Calculated properties

compound	system	theory	remark	result
TiN(111), with a full layer of F in the places of the next N	bis(ethylcyclopentadienyl)ruthenium adsorbed, 0.93 nm² cell	r²SCAN+rVV10	-	change in the cell's dipole moment on adsorption (positive if its positive end points outward) 0.02 e Å; change in work function on adsorption -0.04 eV; zero-point correction to the adsorption energy 0.00 eV
amorphous SiO2 with 4.1×10¹⁴ OH/cm²	bis(N,N'-diisopropylacetamidinato)manganese adsorbed, 1.45 nm² supercell	r²SCAN+rVV10	one patch of a glass that a learned potential made; the slab has a lower form	change in the cell's dipole moment on adsorption (positive if its positive end points outward) 0.78 e Å; zero-point correction to the adsorption energy 0.02 eV; harmonic entropy of adsorption (250 °C, 1 bar) -263 J/(mol K)
W(110) (clean surface)	tris(methylcyclopentadienyl)yttrium adsorbed, 1.13 nm² supercell	r²SCAN+rVV10	crowded by its periodic images; the adsorbed molecule has a nearly broken bond	change in the cell's dipole moment on adsorption (positive if its positive end points outward) 0.97 e Å; change in work function on adsorption -1.56 eV; zero-point correction to the adsorption energy -0.16 eV; harmonic entropy of adsorption (250 °C, 1 bar) -234 J/(mol K)
aminated monoclinic HfO2(001), with 3.8 bridging NH2 and 3.8 bridging OH per nm²	MoOCl4 adsorbed, 1.06 nm² cell	r²SCAN+rVV10	the slab has a lower form	change in the cell's dipole moment on adsorption (positive if its positive end points outward) -0.72 e Å; zero-point correction to the adsorption energy 0.03 eV; harmonic entropy of adsorption (250 °C, 1 bar) -195 J/(mol K)
Cu(100) (clean surface)	bis(ethylcyclopentadienyl)ruthenium adsorbed, 1.01 nm² supercell	r²SCAN+rVV10	crowded by its periodic images	change in the cell's dipole moment on adsorption (positive if its positive end points outward) 0.63 e Å; change in work function on adsorption -1.15 eV; zero-point correction to the adsorption energy -0.04 eV; harmonic entropy of adsorption (250 °C, 1 bar) -176 J/(mol K)
bare cubic TaN(100), distorted	tricarbonyl(cycloheptatriene)molybdenum adsorbed, 1.54 nm² cell	r²SCAN+rVV10	a structure isn't fully relaxed; its electronic state is in doubt; the adsorbed molecule has a nearly broken bond; the ideal slab's distortion is peculiar to this cell	change in the cell's dipole moment on adsorption (positive if its positive end points outward) -0.25 e Å; change in work function on adsorption 0.33 eV; zero-point correction to the adsorption energy -0.05 eV; harmonic entropy of adsorption (250 °C, 1 bar) -250 J/(mol K)
wz-CoO(0001) with 5.7 bridging OH nm⁻², as a model of the native oxide on cobalt	bis(ethylbenzene)molybdenum adsorbed, 1.40 nm² supercell	r²SCAN+rVV10	-	change in the cell's dipole moment on adsorption (positive if its positive end points outward) 0.43 e Å; zero-point correction to the adsorption energy 0.03 eV; harmonic entropy of adsorption (250 °C, 1 bar) -200 J/(mol K)
Si(100)-(2×1), with one H on each dimer atom	bis(tert-butylimido)bis(dimethylamido)molybdenum adsorbed, 2.36 nm² cell	r²SCAN+rVV10	-	change in the cell's dipole moment on adsorption (positive if its positive end points outward) 0.12 e Å; zero-point correction to the adsorption energy 0.03 eV; harmonic entropy of adsorption (250 °C, 1 bar) -223 J/(mol K)
amorphous MoO3 with 4.1 OH per nm² (a model of molybdenum's native oxide), carrying the product of O-H* + Ru(dmpd)2 → O-Ru(dmpd)* + Hdmpd	H2 adsorbed, 1.46 nm² supercell	r²SCAN+rVV10	one patch of a glass that a learned potential made; the precursor's own reaction is doubtful	change in the cell's dipole moment on adsorption (positive if its positive end points outward) 0.00 e Å; zero-point correction to the adsorption energy 0.08 eV; harmonic entropy of adsorption (250 °C, 1 bar) -86 J/(mol K)
Ru(0001) (clean surface)	Si(NCO)4 adsorbed, 1.01 nm² supercell	r²SCAN+rVV10	-	change in the cell's dipole moment on adsorption (positive if its positive end points outward) -0.19 e Å; change in work function on adsorption 0.31 eV; zero-point correction to the adsorption energy -0.05 eV; harmonic entropy of adsorption (250 °C, 1 bar) -286 J/(mol K)
Cu2O(100) with 5.6 bridging OH per nm² (a model of copper's native oxide), carrying the product of O-H* + MoOF4 → O-MoOF3* + HF	H2 adsorbed, 1.43 nm² supercell	r²SCAN+rVV10	the precursor's own reaction is doubtful	change in the cell's dipole moment on adsorption (positive if its positive end points outward) 0.01 e Å; zero-point correction to the adsorption energy 0.05 eV; harmonic entropy of adsorption (250 °C, 1 bar) -71 J/(mol K)
Co(0001) (clean surface)	H2 adsorbed on a full inhibitor layer of 3-hexyne (bound by hexyne → C6H9* + ½ H2; 3.4 per nm²), 1.47 nm² supercell	r²SCAN+rVV10	-	change in the cell's dipole moment on adsorption (positive if its positive end points outward) 0.00 e Å; change in work function on adsorption 0.00 eV; zero-point correction to the adsorption energy 0.03 eV; harmonic entropy of adsorption (250 °C, 1 bar) -56 J/(mol K)